Relaxed structures from a DFT study of interstitial B at the 30° Shockley partial in C (Fd-3m)

They can include metastable forms and reference structures, such as a clean host or a free molecule. Learned potentials proposed many of the starting structures, and made any amorphous part.

The defect in the perfect supercell (BC576, charge -1), relaxed in r2SCAN:
577
Lattice="13.0796 -12.3316 0 13.0796 12.3316 0 0 0 10.0687" pbc="T T T"
C 13.078 -10.794 0.001
C 14.531 -10.278 0
C 10.171 -8.738 0.001
C 14.529 -8.738 -0.001
C 11.623 -8.225 0.001
C 7.267 -6.68 0.001
C 11.621 -6.684 0
C 15.975 -6.682 -0.001
C 8.719 -6.168 0.001
C 13.072 -6.17 0
C 17.421 -6.162 0.001
C 8.718 -4.627 0
C 13.068 -4.628 0.001
C 17.374 -4.616 0.022
C 5.817 -4.111 0
C 10.169 -4.114 0
C 14.514 -4.112 0.002
C 18.786 -4.092 0.024
C 5.815 -2.569 0
C 10.169 -2.573 0
C 14.518 -2.57 0.002
C 23.264 -2.582 0.011
C 18.837 -2.535 0.022
C 2.911 -2.056 0.001
C 7.266 -2.056 0
C 11.621 -2.06 0
C 15.967 -2.052 0.003
C 20.287 -1.963 0.041
C 2.908 -0.515 0
C 7.267 -0.515 -0.001
C 11.624 -0.521 0
C 15.974 -0.511 0.002
C 20.313 -0.462 0.031
C 24.707 -0.518 0.002
C 0 -0.002 0.001
C 4.36 0 -0.001
C 13.077 -0.005 0
C 17.425 0.01 0.005
C 21.788 0.005 0.009
C 13.081 1.535 0
C 17.432 1.548 0.003
C 21.795 1.544 0.004
C 10.181 2.044 0
C 14.533 2.052 0.001
C 18.885 2.066 0.005
C 23.249 2.053 0.002
C 10.187 3.577 0.002
C 14.539 3.592 0.001
C 18.89 3.602 0.003
C 11.64 4.096 0.001
C 15.99 4.11 0.001
C 20.345 4.111 0.002
C 11.649 5.635 0.003
C 15.995 5.651 0.001
B 8.775 6.099 0.019
C 13.099 6.155 0.003
C 17.445 6.166 0.001
C 13.109 7.699 0.007
C 17.446 7.707 0.001
C 14.551 8.217 0.003
C 14.54 9.76 0.002
C 11.632 10.276 0.002
C 8.932 7.656 0.091
C 10.292 8.209 0.053
C 19.611 -6.165 1.246
C 19.617 -4.624 1.231
C 21.101 -4.105 1.223
C 12.351 -10.28 1.26
C 12.35 -8.739 1.259
C 16.711 -8.735 1.257
C 9.444 -8.223 1.26
C 13.802 -8.225 1.259
C 9.444 -6.682 1.259
C 13.799 -6.684 1.259
C 18.157 -6.675 1.259
C 6.542 -6.166 1.26
C 10.895 -6.17 1.259
C 15.248 -6.168 1.26
C 6.542 -4.625 1.259
C 10.894 -4.628 1.259
C 15.235 -4.625 1.267
C 7.993 -4.112 1.258
C 12.344 -4.115 1.259
C 16.674 -4.109 1.271
C 3.638 -2.569 1.259
C 7.992 -2.571 1.258
C 12.345 -2.574 1.259
C 16.687 -2.563 1.268
C 21.066 -2.555 1.253
C 5.089 -2.055 1.259
C 9.444 -2.058 1.258
C 13.796 -2.058 1.26
C 22.527 -2.057 1.261
C 18.136 -2.039 1.272
C 0.729 -0.516 1.26
C 5.088 -0.514 1.258
C 9.445 -0.518 1.257
C 13.8 -0.518 1.259
C 18.148 -0.498 1.269
C 22.523 -0.515 1.262
C 2.181 -0.001 1.259
C 6.54 0 1.257
C 10.9 -0.008 1.258
C 15.252 0 1.261
C 19.601 0.031 1.277
C 23.978 -0.003 1.261
C 2.18 1.54 1.258
C 6.541 1.542 1.256
C 10.904 1.529 1.259
C 15.257 1.54 1.26
C 23.977 1.538 1.26
C 19.608 1.558 1.271
C 12.357 2.046 1.259
C 3.633 2.055 1.258
C 7.995 2.056 1.256
C 16.709 2.059 1.261
C 21.068 2.059 1.264
C 8 3.598 1.255
C 12.363 3.586 1.26
C 16.714 3.598 1.26
C 21.071 3.598 1.261
C 5.085 4.113 1.255
C 9.471 4.084 1.277
C 13.815 4.104 1.26
C 18.167 4.114 1.261
C 9.496 5.598 1.304
C 13.822 5.645 1.261
C 18.17 5.653 1.26
C 10.934 6.141 1.278
C 15.271 6.163 1.26
C 10.973 7.695 1.289
C 15.274 7.705 1.262
C 12.397 8.212 1.28
C 16.722 8.221 1.26
C 12.365 9.758 1.264
C 13.813 10.275 1.261
C 13.079 -10.794 2.518
C 14.531 -10.279 2.517
C 10.171 -8.738 2.519
C 14.53 -8.738 2.517
C 11.623 -8.225 2.518
C 15.983 -8.222 2.516
C 7.267 -6.68 2.518
C 11.621 -6.684 2.518
C 15.979 -6.681 2.518
C 8.718 -6.168 2.518
C 13.072 -6.17 2.518
C 17.432 -6.166 2.516
C 8.718 -4.627 2.517
C 13.068 -4.629 2.519
C 17.431 -4.624 2.515
C 5.817 -4.11 2.517
C 10.168 -4.114 2.517
C 14.516 -4.114 2.521
C 18.895 -4.109 2.508
C 5.815 -2.569 2.517
C 10.169 -2.573 2.516
C 14.52 -2.571 2.52
C 18.885 -2.566 2.518
C 23.256 -2.575 2.521
C 2.912 -2.055 2.518
C 7.266 -2.056 2.517
C 11.621 -2.061 2.516
C 15.97 -2.053 2.522
C 20.342 -2.054 2.52
C 2.909 -0.514 2.518
C 7.266 -0.515 2.516
C 11.624 -0.523 2.516
C 15.976 -0.512 2.521
C 20.339 -0.508 2.524
C 24.706 -0.518 2.52
C 4.361 0.001 2.517
C 8.719 -0.003 2.516
C 13.076 -0.006 2.517
C 17.428 0.007 2.523
C 21.796 -0.002 2.522
C 4.361 1.542 2.516
C 8.722 1.537 2.515
C 13.082 1.534 2.517
C 17.434 1.547 2.522
C 21.797 1.54 2.521
C 10.181 2.038 2.522
C 5.814 2.056 2.515
C 14.534 2.052 2.518
C 18.887 2.066 2.524
C 23.25 2.052 2.519
C 5.815 3.598 2.513
C 10.186 3.568 2.522
C 14.54 3.592 2.518
C 18.891 3.602 2.522
C 7.271 4.111 2.511
C 11.641 4.095 2.521
C 15.991 4.11 2.518
C 20.345 4.112 2.52
C 11.655 5.638 2.524
C 7.272 5.653 2.508
C 15.996 5.651 2.518
C 8.74 6.149 2.517
C 13.103 6.157 2.525
C 17.446 6.167 2.518
C 8.732 7.701 2.51
C 13.111 7.702 2.528
C 17.448 7.708 2.518
C 10.194 8.213 2.521
C 14.553 8.218 2.524
C 14.541 9.761 2.52
C 11.631 10.272 2.52
C 13.08 12.329 2.519
C 12.351 -10.281 3.777
C 12.35 -8.739 3.776
C 16.712 -8.735 3.774
C 9.444 -8.224 3.777
C 13.803 -8.225 3.776
C 9.444 -6.683 3.776
C 13.8 -6.684 3.776
C 18.165 -6.679 3.773
C 6.542 -6.165 3.776
C 10.895 -6.17 3.776
C 15.252 -6.169 3.775
C 6.543 -4.625 3.776
C 10.892 -4.628 3.775
C 15.249 -4.627 3.774
C 19.622 -4.626 3.772
C 7.993 -4.112 3.776
C 12.341 -4.116 3.775
C 16.706 -4.111 3.774
C 21.081 -4.118 3.777
C 3.639 -2.569 3.777
C 7.992 -2.571 3.775
C 12.344 -2.575 3.775
C 16.703 -2.569 3.776
C 21.071 -2.574 3.782
C 5.089 -2.055 3.776
C 9.444 -2.059 3.775
C 13.795 -2.058 3.775
C 18.16 -2.055 3.777
C 22.526 -2.062 3.781
C 0.728 -0.516 3.777
C 5.088 -0.514 3.775
C 9.445 -0.52 3.774
C 13.8 -0.518 3.775
C 18.159 -0.511 3.778
C 22.524 -0.519 3.78
C 2.181 -0.001 3.776
C 6.54 0 3.775
C 10.901 -0.012 3.775
C 15.252 0 3.776
C 19.614 0.001 3.781
C 23.978 -0.005 3.779
C 2.18 1.54 3.776
C 6.541 1.541 3.774
C 10.905 1.522 3.774
C 15.257 1.54 3.776
C 19.615 1.545 3.78
C 23.977 1.537 3.778
C 12.358 2.043 3.775
C 3.633 2.055 3.775
C 7.995 2.052 3.773
C 16.709 2.059 3.777
C 21.07 2.054 3.779
C 7.997 3.593 3.771
C 12.365 3.583 3.774
C 16.715 3.599 3.776
C 21.071 3.596 3.778
C 5.087 4.111 3.773
C 9.456 4.096 3.772
C 13.817 4.103 3.776
C 18.167 4.116 3.777
C 9.455 5.643 3.775
C 13.826 5.645 3.776
C 18.17 5.654 3.777
C 6.544 6.164 3.77
C 10.916 6.154 3.775
C 15.275 6.163 3.777
C 10.914 7.699 3.778
C 15.279 7.706 3.777
C 12.37 8.215 3.778
C 16.724 8.221 3.777
C 12.359 9.758 3.779
C 13.811 10.274 3.778
C 13.078 -10.794 5.036
C 14.531 -10.279 5.035
C 10.17 -8.739 5.036
C 14.53 -8.738 5.034
C 11.622 -8.226 5.035
C 15.983 -8.223 5.033
C 7.267 -6.68 5.035
C 11.621 -6.684 5.034
C 15.98 -6.682 5.032
C 8.718 -6.168 5.035
C 13.071 -6.171 5.033
C 17.436 -6.167 5.031
C 8.718 -4.627 5.035
C 13.067 -4.629 5.03
C 17.43 -4.625 5.032
C 5.818 -4.11 5.035
C 10.168 -4.114 5.034
C 14.514 -4.114 5.028
C 18.893 -4.111 5.037
C 5.816 -2.569 5.035
C 10.169 -2.574 5.034
C 14.519 -2.571 5.03
C 18.884 -2.569 5.037
C 23.254 -2.579 5.04
C 2.911 -2.055 5.035
C 7.266 -2.056 5.034
C 11.621 -2.062 5.033
C 15.97 -2.053 5.03
C 20.342 -2.063 5.046
C 2.908 -0.514 5.035
C 7.266 -0.516 5.033
C 11.624 -0.524 5.033
C 15.976 -0.512 5.032
C 20.34 -0.514 5.04
C 24.705 -0.52 5.038
C 4.361 0 5.034
C 8.719 -0.005 5.033
C 13.077 -0.007 5.033
C 17.429 0.007 5.032
C 21.796 -0.005 5.039
C 4.36 1.541 5.034
C 8.722 1.535 5.031
C 13.082 1.533 5.033
C 17.434 1.547 5.033
C 21.796 1.538 5.037
C 10.181 2.037 5.027
C 5.814 2.055 5.033
C 14.534 2.051 5.034
C 18.887 2.065 5.033
C 23.25 2.05 5.037
C 5.814 3.597 5.032
C 10.186 3.569 5.023
C 14.54 3.591 5.034
C 18.891 3.602 5.034
C 7.27 4.107 5.031
C 11.641 4.094 5.028
C 15.992 4.11 5.035
C 20.345 4.111 5.035
C 7.271 5.649 5.03
C 11.65 5.636 5.026
C 15.998 5.651 5.035
C 8.735 6.146 5.028
C 13.101 6.156 5.029
C 17.447 6.167 5.035
C 8.729 7.695 5.044
C 13.107 7.701 5.029
C 17.448 7.708 5.035
C 10.191 8.21 5.036
C 14.552 8.218 5.031
C 14.54 9.76 5.035
C 11.629 10.269 5.038
C 13.079 12.327 5.037
C 12.35 -10.282 6.294
C 12.349 -8.74 6.293
C 16.711 -8.736 6.292
C 9.444 -8.224 6.294
C 13.801 -8.226 6.292
C 9.444 -6.683 6.293
C 13.797 -6.684 6.29
C 18.162 -6.68 6.291
C 6.542 -6.166 6.294
C 10.895 -6.17 6.293
C 15.246 -6.169 6.288
C 6.542 -4.625 6.293
C 10.893 -4.628 6.292
C 15.232 -4.625 6.281
C 19.609 -4.63 6.311
C 7.993 -4.112 6.293
C 12.343 -4.115 6.291
C 16.67 -4.109 6.275
C 21.091 -4.135 6.337
C 3.638 -2.569 6.293
C 7.992 -2.571 6.293
C 12.345 -2.575 6.291
C 16.686 -2.564 6.284
C 21.069 -2.574 6.323
C 5.089 -2.055 6.293
C 9.444 -2.059 6.292
C 13.796 -2.058 6.291
C 22.522 -2.067 6.303
C 18.136 -2.039 6.283
C 0.727 -0.518 6.295
C 5.088 -0.514 6.293
C 9.445 -0.519 6.292
C 13.801 -0.518 6.291
C 18.148 -0.5 6.286
C 22.521 -0.521 6.299
C 2.18 -0.001 6.294
C 6.54 -0.001 6.292
C 10.9 -0.011 6.29
C 15.252 0 6.291
C 19.602 0.025 6.284
C 23.975 -0.007 6.297
C 2.179 1.539 6.293
C 6.541 1.54 6.292
C 10.905 1.525 6.288
C 15.258 1.54 6.292
C 23.976 1.535 6.296
C 19.61 1.555 6.287
C 12.358 2.044 6.29
C 3.633 2.055 6.292
C 7.995 2.05 6.29
C 16.71 2.058 6.292
C 21.068 2.057 6.293
C 8 3.589 6.287
C 12.365 3.583 6.289
C 16.715 3.598 6.293
C 21.071 3.597 6.294
C 5.086 4.111 6.291
C 9.469 4.071 6.271
C 13.817 4.103 6.29
C 18.167 4.114 6.293
C 9.481 5.59 6.253
C 13.825 5.645 6.289
C 18.17 5.653 6.293
C 10.935 6.139 6.277
C 6.542 6.164 6.294
C 15.273 6.163 6.291
C 10.962 7.689 6.27
C 15.275 7.705 6.292
C 12.391 8.21 6.279
C 16.722 8.221 6.293
C 12.359 9.754 6.294
C 13.81 10.273 6.295
C 15.979 -8.223 7.549
C 15.972 -6.683 7.546
C 17.416 -6.164 7.541
C 13.067 -4.628 7.549
C 17.368 -4.618 7.521
C 14.514 -4.112 7.547
C 18.775 -4.094 7.515
C 14.518 -2.57 7.549
C 18.836 -2.538 7.533
C 15.966 -2.052 7.548
C 20.291 -1.977 7.535
C 15.974 -0.511 7.55
C 20.315 -0.469 7.535
C 17.426 0.01 7.55
C 8.723 1.536 7.549
C 10.183 2.036 7.544
C 5.816 3.6 7.55
C 10.191 3.564 7.541
C 11.643 4.093 7.546
C 11.661 5.634 7.543
C 7.284 5.66 7.543
C 8.798 6.064 7.491
C 13.105 6.155 7.545
C 8.902 7.553 7.489
C 13.11 7.699 7.548
C 10.27 8.178 7.514
C 13.076 -10.796 7.553
C 14.53 -10.28 7.552
C 10.17 -8.738 7.553
C 14.528 -8.739 7.551
C 11.622 -8.226 7.552
C 7.267 -6.68 7.552
C 11.621 -6.684 7.551
C 8.719 -6.168 7.552
C 13.072 -6.17 7.55
C 8.718 -4.627 7.552
C 5.817 -4.111 7.552
C 10.169 -4.114 7.551
C 5.815 -2.569 7.552
C 10.169 -2.573 7.551
C 23.242 -2.6 7.554
C 2.911 -2.056 7.552
C 7.266 -2.056 7.551
C 11.621 -2.061 7.551
C 2.909 -0.514 7.552
C 7.267 -0.515 7.551
C 11.624 -0.521 7.55
C 24.701 -0.524 7.556
C 4.361 0 7.551
C 8.72 -0.004 7.55
C 13.077 -0.005 7.551
C 21.788 0.002 7.552
C 4.361 1.542 7.551
C 13.081 1.534 7.55
C 17.433 1.548 7.551
C 21.795 1.542 7.554
C 5.815 2.057 7.55
C 14.534 2.052 7.551
C 18.886 2.065 7.551
C 23.249 2.052 7.553
C 14.539 3.592 7.551
C 18.891 3.601 7.552
C 7.273 4.113 7.551
C 15.991 4.11 7.551
C 20.345 4.111 7.553
C 15.995 5.651 7.551
C 17.445 6.166 7.552
C 17.446 7.707 7.552
C 14.551 8.217 7.55
C 14.54 9.76 7.552
C 11.623 10.263 7.559
C 13.077 12.325 7.554
C 12.349 -10.282 8.811
C 12.349 -8.74 8.81
C 16.71 -8.734 8.808
C 9.444 -8.223 8.811
C 13.801 -8.225 8.81
C 9.444 -6.682 8.811
C 13.798 -6.684 8.809
C 18.152 -6.669 8.799
C 6.542 -6.166 8.811
C 10.895 -6.17 8.81
C 15.247 -6.168 8.808
C 19.602 -6.132 8.803
C 6.542 -4.625 8.81
C 10.894 -4.628 8.81
C 15.234 -4.624 8.809
C 19.385 -4.563 8.792
C 7.993 -4.112 8.81
C 12.344 -4.115 8.81
C 16.671 -4.106 8.808
C 20.543 -3.764 8.813
C 3.638 -2.569 8.811
C 7.992 -2.571 8.81
C 12.345 -2.574 8.81
C 16.684 -2.562 8.81
C 20.929 -2.404 8.835
C 5.089 -2.055 8.81
C 9.444 -2.058 8.81
C 13.796 -2.058 8.81
C 22.488 -2.085 8.821
C 18.13 -2.035 8.812
C 0.728 -0.517 8.811
C 5.088 -0.514 8.81
C 9.446 -0.518 8.809
C 13.8 -0.517 8.81
C 18.145 -0.498 8.812
C 22.511 -0.525 8.816
C 2.18 -0.001 8.81
C 6.54 0 8.809
C 10.9 -0.008 8.809
C 15.252 0 8.81
C 19.598 0.027 8.815
C 23.971 -0.009 8.813
C 2.179 1.54 8.81
C 6.541 1.541 8.809
C 10.904 1.529 8.809
C 15.257 1.541 8.81
C 23.974 1.535 8.812
C 19.608 1.556 8.813
C 12.358 2.046 8.809
C 3.632 2.055 8.809
C 7.996 2.055 8.808
C 16.709 2.059 8.811
C 21.068 2.058 8.813
C 8.002 3.596 8.807
C 12.364 3.585 8.809
C 16.714 3.598 8.811
C 21.071 3.597 8.812
C 5.083 4.116 8.806
C 9.475 4.079 8.797
C 13.815 4.104 8.81
C 18.166 4.114 8.811
C 9.505 5.586 8.768
C 13.822 5.645 8.81
C 18.169 5.653 8.811
C 10.939 6.134 8.799
C 15.271 6.162 8.811
C 10.969 7.684 8.814
C 15.273 7.705 8.811
C 8.518 7.816 8.824
C 12.392 8.207 8.811
C 16.721 8.22 8.811
C 12.362 9.754 8.813
C 13.812 10.273 8.811
C 15.981 -8.222 10.067
C 8.72 -0.002 10.067
C 4.36 1.541 10.067
C 8.722 1.539 10.067
C 5.812 2.056 10.066
C 5.813 3.596 10.064
C 7.262 4.121 10.06
C 7.243 5.666 10.061
